DFT results

Crystal	Functional	Energy of reaction with atomic F [eV]
H2(H3C)Si–OCH3 molecular system	r2SCAN-D4 (Psi4)	-1.914
H2(H3C)Si–OH molecular system	ωB97M-V (PySCF, basis: jul-cc-pV(5+d)Z)	-1.214
F2(HO)Si–OCH3 molecular system	CCSD(T) (PySCF, jul-cc-pV(D+d)Z)	-1.539